Simulation summary

a free-standing (101) film of 6 cation layers cut from tetragonal (P42/nmc) HfO2, indexed on a 3.6 × 3.6 × 5.2 Å cell, bare, doped with 1 Ba for Hf and 1 O vacancy per 45 Å² cell, dopants in the second cation layer; PBEsol on r²SCAN+rVV10 geometries (remark: the same calculation in r2SCAN+rVV10 missed its lab check; the doped film is only metastable; includes the doped film's leaving its phase with the dopants in the middle); segregation energy from the film's middle (negative if favorable): 0.005 eV per Ba